YB6 [Pm-3m]; PET-MAD-S 1.6 (machine-learned potential); volume: 9.6 Å³/atom
Ba-Mg-Cu-Bi compound Ba3Mg2Cu2Bi4 [P-3m1], biaxial ε∥ = -2%, (0001) plane; vdW-DF2; energy relative to the unstrained cell: 6.985 meV/atom; mean in-plane stress, positive in tension: -1.572 GPa
Ti4W5 [P-3m1], -2% biaxial strain in the (10-10) plane; PET-OMAD-S (machine-learned potential); energy relative to the unstrained cell: 7.890 meV/atom; mean in-plane stress, positive in tension: -4.159 GPa
Ti5Mg2 [C2/m], +1.5% uniaxial strain along [010]; MACE-MPA-0 (machine-learned potential); volume: 18.3 Å³/atom
Ag2FeGeSe4 [Pmn2_1]; PET-OMat-S (machine-learned potential) (remark: not the ground state; without LO-TO splitting); highest zone-center phonon frequency: 244 cm-1
Sr2Ti2Bi2OF2 [I4/mmm]; DFT-PBEsol; formation energy: -2.20 eV/atom
Y-Zn-Al compound Y4Zn2Al [R-3m]; MACE-MPA-0 (machine-learned potential); elastic constant C44: 23.62 GPa; Poisson's ratio (Hill average): 0.312; longitudinal speed of sound in a polycrystal: 4.085 km/s; transverse speed of sound in a polycrystal: 2.136 km/s; elastic Debye temperature: 242.2 K
Ru-Mo compound Ru5Mo3 [P4/mmm]; DFT-PBEsol; lowest optical phonon at the zone centre (negative if imaginary): 53.57 cm⁻¹